Within HSE06 + one-dimensional multiphonon theory, an In_Si-Te_Si pair in diamond cubic Si in Fd-3m (net spin 0 μB at charge +1 and 1 μB at charge 0) (remark: depends on the cell's size; from an extrapolated curve; near or past the s-wave limit, so it only shows fast capture; such values missed their lab check badly, and real capture can be far faster) is found to have a direct multiphonon capture cross-section at 300 K (electron capture at charge +1) of 3.5e-13 cm², a direct multiphonon capture cross-section at 150 K (electron capture at charge +1) of 4.3e-13 cm², a direct multiphonon capture cross-section at 450 K (electron capture at charge +1) of 2.8e-13 cm², a direct multiphonon capture coefficient at 300 K (electron capture at charge +1) of 7.3e-06 cm³/s and an activation energy of the capture cross-section near 300 K (electron capture at charge +1) of -0.01 eV.